With r2SCAN, we obtain for tetragonal CuFeO (P4/nmm) a Curie–Weiss θ of -164 K. With r2SCAN, we obtain for the Mössbauer hyperfine parameters of 189Os in tetragonal K₂SrOsO₆ (I4/m) an osmium nuclear quadrupole coupling e²Qq of 0.85 mm/s, a Vzz(Os) of 1.19 ×10²¹ V/m² and an asymmetry parameter of the electric field gradient at Os of 0.00. With r²SCAN with HSE06 band edges, we obtain for a cobalt-for-titanium substitution (Co_Ti) in monoclinic Ag₂Ti₄O₉ (C2/m) (chemical potentials from equilibrium with the compound's decomposition products, position 4i, (x, y, z) = (0.3, 0, 0.61)) a defect formation energy with EF halfway between the VBM and CBM of 0.28 eV. With r2SCAN, we obtain for orthorhombic WFe₅Ir₆ (Immm) an asymmetry parameter of the electric field gradient at W of 0.47. With r2SCAN, we obtain for triclinic Mn₄Al₁₁ a mean Bader charge on aluminum atoms of 0.90 e. With r²SCAN+SOC, we obtain for monoclinic MnCo₂Pt₈ (C2/m) a magnetocrystalline anisotropy coefficient of 1.86 MJ/m³, a magnetocrystalline anisotropy (MCA) of 0.62 meV per magnetic atom, a μ₀H_a of 6.0 T, a dimensionless magnetic hardness (κ) of 1.98 and a theoretical limit of the magnetic energy product (BH)_max of 119 kJ/m³. With r²SCAN+SOC, we obtain for tetragonal Zr₃Mn₂Al (P4/mmm) a magnetocrystalline anisotropy coefficient of -0.038 MJ/m³ and a magnetocrystalline anisotropy (MCA) of -0.014 meV per magnetic atom. With r2SCAN, we obtain for tetragonal Ba₃RuO₇(1 0 1) (P4/mbm) (outermost layer O, subsurface BaRuO and, on the other side, outermost layer O, subsurface BaO) an average surface energy of 0.42 J/m² and a mean tensile surface stress τ (in-plane average) of 0.0 N/m. With r²SCAN with HSE06 band edges, we obtain for a tantalum-for-zirconium substitution (Ta_Zr) in monoclinic zirconium tetrafluoride (P2₁/c) (at the chemical potential limit most favorable to the defect) (remark: further charges may be stable) a defect formation energy with EF halfway between the VBM and CBM of -1.91 eV. With r²SCAN+rVV10, we obtain for Mo₃B₂(201) [P4/mbm] on YAG(110) [Ia-3d] an interfacial dipole energy of 1.81 eV. With r2SCAN, we obtain for the Mössbauer hyperfine parameters of 197Au in monoclinic RhPt₆Au (C2/m) a ΔEQ(Au) of 0.10 mm/s, a Vzz(Au) of 0.83 ×10²¹ V/m² and an asymmetry parameter of the electric field gradient at Au of 0.73. With GW (G₀W₀@HSE06), we obtain for monoclinic AuAsO₃ (C2/m) a computed minimum direct energy gap of 1.26 eV. Calculations on V₂GeC MAX phase with r²SCAN0 yield a total magnetic moment per atom of 0.00 μ_B/atom. Calculations on rhombohedral Sc₄CoNi₂Pt (R-3m) with r2SCAN yield a Néel temperature of 402 K, a mean-field critical temperature of 442 K, a Curie–Weiss θ of -49 K and a width of the magnon spectrum of 210 meV. With r2SCAN, we obtain for tetragonal TiCo₂Pt (P4/mmm) a shear modulus of 109 GPa, a Young's modulus of 276 GPa, a Poisson coefficient of 0.27, an incompressibility K of 196 GPa and a universal elastic anisotropy index of 0.58. With r²SCAN+SOC, we obtain for monoclinic NbVO₄ (P2₁/c) a magnetocrystalline anisotropy coefficient of 0.11 MJ/m³ and a magnetocrystalline anisotropy (MCA) of 0.047 meV per magnetic atom. With r²SCAN with HSE06 band edges, we obtain for a vanadium-for-aluminum substitution in alpha-alumina an E(2+/+) - E_VBM of 1.98 eV, an E_CBM - E(2+/+) of 6.11 eV, an E(+/0) - E_VBM of 3.14 eV, an E_CBM - E(+/0) of 4.96 eV, an E(0/-) - E_VBM of 5.27 eV and an E_CBM - E(0/-) of 2.83 eV. Calculations on orthorhombic La₂NiIrGe₄ (Amm2) with r2SCAN yield a Vzz(Ir) of -4.57 ×10²¹ V/m² and an asymmetry parameter of the electric field gradient at Ir of 0.83. Calculations on rhombohedral BaSrMgPd (R3m) with r²SCAN+rVV10 yield an electronic DOS at the Fermi energy of 0.47 per eV per atom. Calculations on tetragonal Mn₂Fe₅Al (I4/mmm) with r²SCAN+SOC yield an orbital moment of Mn for c-axis magnetisation of 0.006 μB, an orbital moment of Al for c-axis magnetisation of -0.002 μB, an orbital magnetic moment of manganese with spins along the a axis of 0.009 μB and an orbital magnetic moment of aluminum with spins along the a axis of -0.002 μB. Calculations on an aluminum-for-silicon substitution (Al_Si) in tetragonal NaLi₃SiO₄ (I4₁/a) (at the chemical potential limit most favorable to the defect) with r²SCAN with HSE06 band edges (remark: further charges may be stable) yield a defect formation energy with EF halfway between the VBM and CBM of -0.09 eV. Calculations on monoclinic Ni₆PtCu₂ (C2/m) with r2SCAN yield a Vzz(Pt) of 2.59 ×10²¹ V/m² and an asymmetry parameter of the electric field gradient at Pt of 0.86. Calculations on trigonal SrRuSbO₆ (P312) with r2SCAN yield a Sr RMS displacement per axis at 0 K of 0.042 Å, a Ru RMS displacement per axis at 0 K of 0.032 Å, a Sb RMS displacement per axis at 0 K of 0.031 Å and an O RMS displacement per axis at 0 K of 0.056 Å. With r²SCAN+SOC, we obtain for orthorhombic YCuS₂ (P2₁2₁2₁) (remark: The undoped crystal's own electrons and holes change the coefficient by 10 μV/K or more up to 10¹⁸ per cm³ at 900 K, and the second set's often at heavier doping and lower temperature too. Those values hang on the gap, and on giving electrons and holes the same relaxation time. r2SCAN usually makes a gap too narrow. HSE06 gives these bands a gap of 2.10 eV) an intrinsic Seebeck coefficient along the a axis at 600 K of -806 μV/K, an intrinsic Seebeck coefficient along the b axis at 600 K of -113 μV/K and an intrinsic Seebeck coefficient along the c axis at 600 K of -634 μV/K.